{"compound": "AlN in the flat-layer P6_3/mmc-type hexagonal structure (planarity imposed), with Zn on 8.33% and Si on 8.33% of cation sites", "system": "Al₄₀Zn₄Si₄N₄₈ SQS supercell, one configuration, coherent with wurtzite (0001) at -1% biaxial strain", "method": "r²SCAN+rVV10", "V per cation [Å3]": 18.54, "c/a": 1.481, "average in-plane stress (positive = tensile, negative = compressive) [GPa]": -38.8}